K<sub>2</sub>HgCl<sub>4</sub> (potassium mercury chloride) [No. 12], (001) face, 6.9 Å slab | hybrid DFT (HSE06) | specific surface energy 0.10 J/m2
Li<sub>3</sub>TaSSe<sub>3</sub> [No. 160], As<sub>Se</sub>, substituted fraction x = 1/12 | DFT (r2SCAN) | total magnetization of the cell 1 μ_B | largest on-site spin moment 0.376 μ_B
SrZn<sub>3</sub>Ga<sub>2</sub> intermetallic [No. 191], Vac<sub>Sr</sub><sup>0</sup>, cell size N<sub>atoms</sub> = 36 | HISS | electronic density of states near the Fermi level (within about 0.4 eV) 0.265 states/eV per atom
Rb2AgCl7 [C2/m], (010) surface, 10.3 Å film | r²SCAN+rVV10 | EA 6.32 eV
MnFe5Ni6 [P4/mmm], Pt substituting for Ni (site 2 of 3), 16.7% Pt | DFT (PBEsol) | unit cell dimension a 2.529 Å | lattice parameter c 21.13 Å | mean distance between the dopant and its 12 nearest neighbours 2.607 Å | relative variation of the volume per atom 5.156 %
Sr2FeAsO6 [I4/m], Co substituting for Fe, 1 in 4 | DFT (r2SCAN) (remark: not the ground state; doubtful) | total magnetization of the cell 19 μ_B | largest on-site spin moment 4.025 μ_B
Co<sub>3</sub>Ag<sub>2</sub>Cu<sub>2</sub> intermetallic [No. 107] | DFT (PBEsol) (remark: without LO-TO splitting) | highest Γ-point phonon frequency 278 cm-1
Zr<sub>2</sub>MoB<sub>6</sub> (zirconium molybdenum boride) [No. 191], Vac<sub>Zr</sub><sup>0</sup>, cell size N<sub>atoms</sub> = 27 | DFT (r2SCAN) | electronic density of states near the Fermi level (within about 0.4 eV) 0.283 states/eV per atom